Computed values

When K3 Se1 Ta1 Te3 (space group R3m) is calculated with HSE06, the unit cell dimension a is 12.30 angstrom, the unit-cell parameter c is 7.099 angstrom, the ρ_calc is 4.069 g/cc and the avg. NN distance rNN is 2.806 angstrom. When As2 Bi2 Ni2 Pd2 Zr3 (space group Pm) (lattice fixed to that of Zr3Pd2Ni2Bi2Sb2) is calculated with TASK (remark: doubtful: a control may not isolate what it is meant to, or may not be quite as described), the density of states N(E) averaged over approximately EF ± 0.4 eV is 0.406 states/eV per atom. When C8H10N2O6 (space group P1) (at 3 GPa) is calculated with G0W0+BSE, the binding energy Eb of the lowest-energy direct exciton is 1.598 eV, the lowest dipole-allowed exciton energy is 4.506 eV and the n at 589 nm including e–h interaction is 1.687. We ran GW (G0W0 from PBE) on Al5 As4 In1 P2 (space group P3m1) (uniaxial [1-100] strain of +1%) and found that its theoretical minimum vertical band gap is 1.981 eV.